When the neutral Pt_{Sn} defect (9-fold site) in BaPtSn3 in I4mm (supercell of 25 atoms) is calculated with HSEsol, the density of states within about 0.4 eV of the Fermi level is 0.320 states/eV per atom.
We ran r2SCAN+SOC on Mo3PdSe8 in R-3 and found that its density of states within about 0.4 eV of the Fermi level is 0.304 states/eV per atom, its largest spin moment on one atom is 1.744 μB and its largest orbital moment on one atom, in size is 0.062 μB.
We ran HSE06 on the neutral N_{i} defect in Mg4ZrNb3N8 in R-3m (supercell of 32 atoms) and found that its density of states within about 0.4 eV of the Fermi level is 0.200 states/eV per atom.
We ran HISS on MnNiS4 in Imma (remark: not the ground state) and found that its density of states within about 0.4 eV of the Fermi level is 0.091 states/eV per atom, its spin polarisation near the Fermi level is 98.57 % and its largest spin moment on one atom is 3.566 μB.
We ran r2SCAN+SOC on Bi substituting for Sn (3-fold site) in Y3Co2Sn3 in P-1 (1 in 12) and found that its density of states within about 0.4 eV of the Fermi level is 0.623 states/eV per atom.
We ran AM05 on MgZr5ScSn in Amm2 and found that its density of states within about 0.4 eV of the Fermi level is 1.063 states/eV per atom.
We ran v2-sregTM on a neutral Nb vacancy (site 3 of 3) in ZrNb5N6 in P-6m2 (48-atom cell) and found that its density of states within about 0.4 eV of the Fermi level is 0.293 states/eV per atom.
We ran HSE06 on the neutral v_{Se} defect (site 7 of 8) in ordered NbW0.5Mo0.5Se4 in P3m1 (supercell of 36 atoms) and found that its density of states within about 0.4 eV of the Fermi level is 0.279 states/eV per atom.